First-principles data

Within r2SCAN+U, CoVO3F (space group P21/m) is found to have a net spin moment of 0.0 μB per atom.

Within r2SCAN+U, the lithium iron oxide LiFe$_{3}$O$_{4}$ (space group No. 59) is found to have a net spin moment of 0.0 μB per atom.

Within r2SCAN, the sodium calcium zinc germanide NaCaZn$_{2}$Ge$_{2}$ (space group No. 164) is found to have a net spin moment of 0.0 μB per atom.

BLiO$_{2}$ (space group No. 122) was studied in BEEF-vdW, where its net spin moment equals 0.0 μB per atom.

the Y-Au-In compound YAu$_{8}$In (space group No. 83) was studied in PBE, where its net spin moment equals 0.0 μB per atom.

the zirconium nickel germanide ZrNiGe (space group No. 160) was studied in PBE, where its net spin moment equals 0.0 μB per atom.

BaCd2Zn2 (space group I4/mmm) was studied in r2SCAN, where its net spin moment equals 0.0 μB per atom.

Within r2SCAN, the copper manganese tungsten telluride CuMnWTe$_{4}$ (space group No. 112) is found to have a net spin moment of 0.0 μB per atom.